1. glassy Al3NO3, Vac_Al, mean across sites: HSE06 (remark: this method missed its lab check in oxides; a learned potential made the glass) vertical trap level above the valence band edge for q = -1 → -2 3.33 eV, vertical charge transition level below the CBM, charge -1 to -2 1.31 eV, vertical trap level above the valence band edge for q = -2 → -1 0.55 eV, vertical charge transition level below the CBM, charge -2 to -1 3.95 eV, vertical trap level above the valence band edge for q = -2 → -3 3.78 eV, vertical charge transition level below the CBM, charge -2 to -3 0.72 eV
2. amorphous Ca70Zr20La10: r2SCAN (remark: a learned potential made the glass; the alloy has partly unmixed; some cells are partly ordered) Kubo-Greenwood resistivity at room temperature 135 uOhm cm
3. glassy Al11.5Hf11.1Si9.3Sc3.9O64.1: r2SCAN (remark: a learned potential made the glass) εs 10.738
4. glassy Al21.5Li15.7Si7.6O55.3: r2SCAN+rVV10 (remark: a learned potential made the glass) Cahill–Pohl κ_min at room temperature 1.3 W/m-K, high-temperature minimum thermal conductivity (Cahill model) 1.6 W/m-K, P-wave velocity VP 6.80 km/s, transverse sound velocity vt 3.93 km/s
5. glassy Ca17.6Si16.7Al9.7O37.6N18.5: r2SCAN+rVV10 (remark: a learned potential made the glass) high-frequency relative permittivity (ε∞) 3.19, ε(0) 10.1
6. amorphous Zn74Ga26 oxide: r2SCAN+rVV10 (remark: a learned potential made the glass; this method failed its lab check; its conductivities tend to be low) thermal conductivity at 100 K from Allen-Feldman theory 0.479 W/m-K, thermal conductivity at 150 K from Allen-Feldman theory 0.606 W/m-K, thermal conductivity at 200 K from Allen-Feldman theory 0.688 W/m-K, thermal conductivity at 250 K from Allen-Feldman theory 0.743 W/m-K, thermal conductivity at 400 K from Allen-Feldman theory 0.827 W/m-K, thermal conductivity at 500 K from Allen-Feldman theory 0.851 W/m-K
7. amorphous Al89Si11 oxynitride with 50% N: r2SCAN+rVV10 (remark: a learned potential made the glass) phonon heat capacity Cv(500 K) in the harmonic approximation 1.00 J/g·K, phonon heat capacity Cv(600 K) in the harmonic approximation 1.06 J/g·K
8. glassy Si25.2Ti3.9P3.6O67.3: r2SCAN with HSE06's shift (remark: a learned potential made the glass) computed Tauc band gap 5.176 eV, n at 633 nm 1.536